Calculated properties

baddeleyite-type hafnium(IV) oxide, native oxygen interstitial paired with a titanium-on-hafnium substitution, charge +1, C1 symmetry, local vibrational mode: the only one, mainly a stretch of O-O / RPBE at r²SCAN's lattice (remark: its lab check passed, but had no case like this) / harmonic vibrational frequency 912 1/cm
α-quartz silicon(IV) oxide (P3_221, trigonal), interstitial lithium atom paired with a tin-on-silicon substitution, charge 0, spin 1/2, about C1 symmetry, nucleus: O with 2 Si at 1.61 Å, 3.24 Å from the atom with the most spin / r²SCAN on HSE06 geometries (remark: in a test radical the isotropic part was over 25% off the all-electron value) / ¹⁷O isotropic hyperfine coupling constant -36.1 MHz / A_dip(¹⁷O) (A∥ = A_iso + 2A_dip) -3.87 MHz